When substitutional Au paired with a Mn interstitial defect in c-Si (charge +1, spin 3/2, about C3v symmetry, nucleus: Mn with 9 Si at 2.51 to 2.77 Å and 1 Au at 2.57 Å, part of the defect and with the most spin) is calculated with HSE06 (remark: not checked against measurements; may be spin-contaminated; sensitive to the k-mesh), the quadrupole coupling eQVzz/h of ⁵⁵Mn is -29.2 MHz and the field-gradient asymmetry η is 0.00.
When As on N's site next to Mn on Ga's site in wurtzite GaN in P63mc (charge 0, spin 2, about C3v symmetry, nucleus: Mn with 3 N at 1.99 to 2.00 Å and 1 As at 2.31 Å, part of the defect and with the most spin) is calculated with r²SCAN on HSE06 geometries (remark: not checked against measurements), the quadrupole coupling eQVzz/h of ⁵⁵Mn is 124 MHz.